Simulation summary

| Formula | Symmetry | System | Theory | Remark | Result |
|---|---|---|---|---|---|
| BaTiS3 | Cmmm | - | PET-OMat-S (machine-learned potential) | - | lowest optical phonon at the zone centre (negative if imaginary) -149.8 cm⁻¹ |
| tetragonal LaGa3Al | I4mm | - | PET-OMAD-S (machine-learned potential) | doubtful: it relaxed to a cell whose proportions differ from the given one's by over 8% | lowest optical phonon at the zone centre (negative if imaginary) 34.85 cm⁻¹ |
| rhombohedral Cd3HgSeTe3 | R3m | - | DFT-r2SCAN | - | lowest optical phonon at the zone centre (negative if imaginary) 19.72 cm⁻¹ |
| trigonal InGaPBi | P3m1 | - | DFT-r2SCAN | - | lowest optical phonon at the zone centre (negative if imaginary) 38.13 cm⁻¹ |
| monoclinic Mg2Al3InO8 | Cm | - | DFT-r2SCAN | - | lowest optical phonon at the zone centre (negative if imaginary) 49.38 cm⁻¹; mean electronic relative permittivity 3.379; long-wavelength refractive index (mean over directions) 1.838 |
| orthorhombic barium zincate (BaZnO2) | Cmcm | at 5 GPa | DFT-PBEsol | - | lowest optical phonon at the zone centre (negative if imaginary) 82.58 cm⁻¹; mean lattice thermal conductivity at 300 K 5.738 W/(m K); mean lattice thermal conductivity at 300 K with a single isotope of each element 5.780 W/(m K) |
| tetragonal ordered SrS0.2Se0.8 | I4/mmm | at 4 GPa | DFT-PBEsol | - | lowest optical phonon at the zone centre (negative if imaginary) 41.39 cm⁻¹; mean electronic relative permittivity 5.508; long-wavelength refractive index (mean over directions) 2.347; birefringence (extraordinary less ordinary index) -0.003 |
| CuInSiO4 | Imma | - | DFT-PBEsol | - | lowest optical phonon at the zone centre (negative if imaginary) -26.56 cm⁻¹ |